PBEsol predicts that Be1 Hg1 Te4 Zn2 in I-42m, no. 121 has a formation energy of -0.3 eV per atom.